r²SCAN+SOC gives BaMg2Ag4Zn (space group R-3m, rhombohedral) a DOS within ~0.2 eV of EF of 0.431 states/eV per atom.

DFT (r2SCAN) predicts that the (0001) surface plane of TiMo4 (space group R-3m, rhombohedral) (4.5 Å thick layer) has a DOS within ~0.2 eV of EF of 1.308 states/eV per atom.

hybrid DFT (HSE06) predicts that the (101) surface plane of TaPt (space group P4/mmm, tetragonal) (13.8 Å thick layer) has a DOS within ~0.2 eV of EF of 0.483 states/eV per atom.

r²SCAN+SOC predicts that ScTe (space group P4/nmm) has a DOS within ~0.2 eV of EF of 0.606 states/eV per atom and an average band velocity magnitude at EF of 3.863 10⁵ m/s.

DFT (PBEsol) gives the (001) surface of HfTi4C2N3 (space group C2/m) (19.3 Å film) a DOS within ~0.2 eV of EF of 0.324 states/eV per atom.

DFT (r2SCAN) gives the (100) surface plane of CaZnAl (space group Imm2, orthorhombic) (9.0 Å thick layer) (remark: doubtful) a DOS within ~0.2 eV of EF of 0.603 states/eV per atom.

optPBE-vdW predicts that the (001) surface plane of Ba2NbO4 (space group I4/mmm, tetragonal) (6.6 Å thick layer) has a DOS within ~0.2 eV of EF of 0.504 states/eV per atom.

hybrid DFT (HSE06) gives a (100) film of Au8Ag3 (about 13 Å thick ({510} on the underlying cubic axes)) a DOS within ~0.2 eV of EF of 0.214 states/eV per atom.